When Pt3Cd3Sn2 (Pm) is calculated with GGA-PBEsol, the a-axis length is 5.711 Å, the D_calc is 12.55 g/cm^3, the mean NN distance is 2.711 Å, the conventional-cell β is 92.51 ° and the distance from tin to the closest atom in its first coordination shell is 2.637 Å.